Calculated properties

Pb2VO2(SeO3)2Cl (P21) by r²SCAN → max. k_t² 11.0 %, largest d_33 over all crystal orientations 18.1 pC/N, maximum longitudinal piezoelectric constant e_33 1.96 C/m², max. clamped-film piezoelectric constant e31,f 0.61 C/m², piezoelectric voltage coefficient g_33 along the direction of its maximum 54.9 mV m/N, (e31,f²/ε)_max 2.2 GPa
Cl3Li2Na (Cmc21, no. 36) by r²SCAN → max. k_t² 32.5 %, maximum longitudinal piezoelectric constant e_33 0.68 C/m²
Ca2O6SbSc (R3, no. 146) by r²SCAN → max. k_t² 23.2 %, largest d_33 over all crystal orientations 30.0 pC/N, maximum longitudinal piezoelectric constant e_33 3.87 C/m², max. clamped-film piezoelectric constant e31,f 2.37 C/m², piezoelectric voltage coefficient g_33 along the direction of its maximum 75.3 mV m/N, (e31,f²/ε)_max 15.4 GPa
BeSnF4 (C2221) by r²SCAN → max. k_t² 0.5 %, largest d_33 over all crystal orientations 3.4 pC/N, maximum longitudinal piezoelectric constant e_33 0.12 C/m², max. clamped-film piezoelectric constant e31,f 0.18 C/m², piezoelectric voltage coefficient g_33 along the direction of its maximum 47.0 mV m/N, (e31,f²/ε)_max 0.4 GPa
Li2HgOCl2 (Cmc21) by r²SCAN+rVV10 → max. k_t² 19.7 %, largest d_33 over all crystal orientations 23.0 pC/N, maximum longitudinal piezoelectric constant e_33 0.95 C/m², max. clamped-film piezoelectric constant e31,f 0.46 C/m², piezoelectric voltage coefficient g_33 along the direction of its maximum 235.5 mV m/N, (e31,f²/ε)_max 2.4 GPa
Bi3Br2NaO4 (Amm2, no. 38) by r²SCAN → max. k_t² 0.7 %, largest d_33 over all crystal orientations 2.3 pC/N, maximum longitudinal piezoelectric constant e_33 0.22 C/m², piezoelectric voltage coefficient g_33 along the direction of its maximum 18.5 mV m/N, d_h 6.0 pC/N, maximum shear piezoelectric coefficient 5.7 pC/N
ordered K0.5Na0.5NbO3 (R3, no. 146) by r²SCAN+rVV10 → max. k_t² 47.6 %, largest d_33 over all crystal orientations 160.0 pC/N, maximum longitudinal piezoelectric constant e_33 7.64 C/m², max. clamped-film piezoelectric constant e31,f 11.77 C/m², piezoelectric voltage coefficient g_33 along the direction of its maximum 89.9 mV m/N, (e31,f²/ε)_max 98.1 GPa
CuS7Sm3Sn (P63, no. 173) by r²SCAN → max. k_t² 13.2 %, largest d_33 over all crystal orientations 41.1 pC/N, maximum longitudinal piezoelectric constant e_33 1.12 C/m², max. clamped-film piezoelectric constant e31,f 1.08 C/m², piezoelectric voltage coefficient g_33 along the direction of its maximum 226.8 mV m/N, (e31,f²/ε)_max 7.6 GPa
BaLiO4V (I-4, no. 82) by r²SCAN → max. k_t² 1.9 %, largest d_33 over all crystal orientations 9.1 pC/N, maximum longitudinal piezoelectric constant e_33 0.36 C/m², max. clamped-film piezoelectric constant e31,f 0.50 C/m², piezoelectric voltage coefficient g_33 along the direction of its maximum 112.1 mV m/N, (e31,f²/ε)_max 3.2 GPa
B5H2InO10 (C2, no. 5) by r²SCAN → max. k_t² 3.6 %, largest d_33 over all crystal orientations 2.8 pC/N, maximum longitudinal piezoelectric constant e_33 1.20 C/m², max. clamped-film piezoelectric constant e31,f 0.39 C/m², piezoelectric voltage coefficient g_33 along the direction of its maximum 28.8 mV m/N, (e31,f²/ε)_max 2.4 GPa
GeO8Zr3 (P-43m, no. 215) by r²SCAN → max. k_t² 0.9 %, largest d_33 over all crystal orientations 4.2 pC/N, maximum longitudinal piezoelectric constant e_33 0.75 C/m², max. clamped-film piezoelectric constant e31,f 0.85 C/m², piezoelectric voltage coefficient g_33 along the direction of its maximum 23.0 mV m/N, (e31,f²/ε)_max 4.0 GPa
MoO3 (Pc) by r²SCAN → max. k_t² 69.1 %, largest d_33 over all crystal orientations 181.5 pC/N, maximum longitudinal piezoelectric constant e_33 4.12 C/m², max. clamped-film piezoelectric constant e31,f 6.23 C/m², piezoelectric voltage coefficient g_33 along the direction of its maximum 178.4 mV m/N, (e31,f²/ε)_max 73.1 GPa
Ba3S4Sn (R3m, no. 160) by r²SCAN → max. k_t² 7.7 %, largest d_33 over all crystal orientations 33.5 pC/N, maximum longitudinal piezoelectric constant e_33 0.59 C/m², max. clamped-film piezoelectric constant e31,f 0.51 C/m², piezoelectric voltage coefficient g_33 along the direction of its maximum 248.1 mV m/N, (e31,f²/ε)_max 2.1 GPa
CuGeLa3O7 (P63, no. 173) by r²SCAN → max. k_t² 2.0 %, largest d_33 over all crystal orientations 11.5 pC/N, maximum longitudinal piezoelectric constant e_33 0.89 C/m², max. clamped-film piezoelectric constant e31,f 0.79 C/m², piezoelectric voltage coefficient g_33 along the direction of its maximum 46.4 mV m/N, (e31,f²/ε)_max 2.6 GPa
FI2KO5 (P21, no. 4) by r²SCAN+rVV10 → max. k_t² 27.8 %, largest d_33 over all crystal orientations 22.5 pC/N, maximum longitudinal piezoelectric constant e_33 0.89 C/m², max. clamped-film piezoelectric constant e31,f 0.28 C/m², piezoelectric voltage coefficient g_33 along the direction of its maximum 335.9 mV m/N, (e31,f²/ε)_max 1.3 GPa
lithium tetrahydridoberyllate (Li2BeH4) (Pmn21, no. 31) by r²SCAN → max. k_t² 11.9 %, largest d_33 over all crystal orientations 21.0 pC/N, maximum longitudinal piezoelectric constant e_33 0.51 C/m², max. clamped-film piezoelectric constant e31,f 0.55 C/m², piezoelectric voltage coefficient g_33 along the direction of its maximum 292.0 mV m/N, (e31,f²/ε)_max 4.8 GPa
KAlSiO4 (I-4) by r²SCAN → max. k_t² 8.0 %, maximum longitudinal piezoelectric constant e_33 0.58 C/m², d_h 0.0 pC/N
Ba5O6 (I4mm, no. 107) by r²SCAN → max. k_t² 22.0 %, largest d_33 over all crystal orientations 36.8 pC/N, maximum longitudinal piezoelectric constant e_33 1.84 C/m², max. clamped-film piezoelectric constant e31,f 1.30 C/m², piezoelectric voltage coefficient g_33 along the direction of its maximum 160.1 mV m/N, (e31,f²/ε)_max 8.3 GPa
BaMgS2 (Cmc21, no. 36) by r²SCAN+rVV10 → max. k_t² 4.5 %, largest d_33 over all crystal orientations 17.5 pC/N, maximum longitudinal piezoelectric constant e_33 0.81 C/m², max. clamped-film piezoelectric constant e31,f 1.10 C/m², piezoelectric voltage coefficient g_33 along the direction of its maximum 82.3 mV m/N, (e31,f²/ε)_max 6.2 GPa
CsKS2Te (Cmc21, no. 36) by r²SCAN+rVV10 → max. k_t² 6.8 %, largest d_33 over all crystal orientations 13.9 pC/N, maximum longitudinal piezoelectric constant e_33 0.42 C/m², max. clamped-film piezoelectric constant e31,f 0.26 C/m², piezoelectric voltage coefficient g_33 along the direction of its maximum 164.6 mV m/N, (e31,f²/ε)_max 1.1 GPa
Cr2KO8Tb (P212121, no. 19) by r²SCAN → max. k_t² 0.2 %, largest d_33 over all crystal orientations 2.6 pC/N, maximum longitudinal piezoelectric constant e_33 0.13 C/m², max. clamped-film piezoelectric constant e31,f 0.35 C/m², piezoelectric voltage coefficient g_33 along the direction of its maximum 28.5 mV m/N, (e31,f²/ε)_max 1.5 GPa
N3PTi (Cc, no. 9) by r²SCAN → max. k_t² 1.0 %, largest d_33 over all crystal orientations 5.9 pC/N, maximum longitudinal piezoelectric constant e_33 0.68 C/m², max. clamped-film piezoelectric constant e31,f 0.98 C/m², piezoelectric voltage coefficient g_33 along the direction of its maximum 53.9 mV m/N, (e31,f²/ε)_max 8.4 GPa
F4H3K (R3, no. 146) by r²SCAN → max. k_t² 1.9 %, maximum longitudinal piezoelectric constant e_33 0.12 C/m²
B4 magnesium selenide by r²SCAN → max. k_t² 4.0 %, largest d_33 over all crystal orientations 10.1 pC/N, maximum longitudinal piezoelectric constant e_33 0.45 C/m², max. clamped-film piezoelectric constant e31,f 0.39 C/m², piezoelectric voltage coefficient g_33 along the direction of its maximum 146.0 mV m/N, (e31,f²/ε)_max 2.4 GPa